ErTlTe2 (R-3m): calculated and measured properties

Lattice constant a. Calculations give 4.386 Å with DFT-PBEsol. Measurements give 4.43 Å (α-NaFeO2 type).

Lattice constant c. Calculations give 23.44 Å with DFT-PBEsol. In the lab it is 24.24 Å (α-NaFeO2 type).

Density. Calculations give 7.78 g/cm³ with r2SCAN+rVV10 and 7.997 g/cm³ with DFT-PBEsol. In the lab it is 7.58 g/cm³ (α-NaFeO2 type, X-ray density).